Computed values

the intermediate in the aqueous cleavage of the Ge-O bond of Ge(OH)3-OGe(OH)3 (a cluster model of GeO2) by HF2⁻, no further explicit waters, etchant at 1 mol/L, associative path; at this point: adduct by ωB97M-V/SMD//B3LYP-D4 => Ge-O Wiberg bond order (bond to the leaving group) 0.59, intrinsic atomic orbital charge on the central Ge 1.77 e, intrinsic atomic orbital charge on the leaving O -0.97 e, Ge-F Wiberg bond order (new bond) 0.48
first transition state in the aqueous cleavage of the Ge-O bond of Ge(OH)3-OSiH3 (a cluster model of SiGe's oxide) by HF, no further explicit waters, etchant at 1 mol/L, associative path; at this point: Ge-F forms and H transfer by ωB97M-V/SMD//B3LYP-D4 => Ge-O Wiberg bond order (bond to the leaving group) 0.75, intrinsic atomic orbital charge on the central Ge 1.80 e, intrinsic atomic orbital charge on the leaving O -0.98 e, Ge-F Wiberg bond order (forming bond) 0.17
first transition state in the aqueous cleavage of the Ge-O bond of GeH2(GeH3)-OH (a cluster model of germanium) by OH⁻, 3 further explicit waters, etchant at 1 mol/L, associative path; at this point: Ge-O forms and H transfer by ωB97M-V/SMD//B3LYP-D4 => Ge-O Wiberg bond order (bond to the leaving group) 0.58, intrinsic atomic orbital charge on the central Ge 0.67 e, intrinsic atomic orbital charge on the leaving O -0.90 e, Ge-O Wiberg bond order (forming bond) 0.21
third saddle point along the neutral hydrolysis path of the Ge-O bond of Ge(OH)₃-OGe(OH)₃ (cluster model for GeO₂) in water, 6 further explicit waters, in pure water, associative path; at this point: H transfer by ωB97M-V/SMD//B3LYP-D4 => Ge-O Wiberg bond order (bond to the leaving group) 0.43, intrinsic atomic orbital charge on the central Ge 1.73 e, intrinsic atomic orbital charge on the leaving O -0.85 e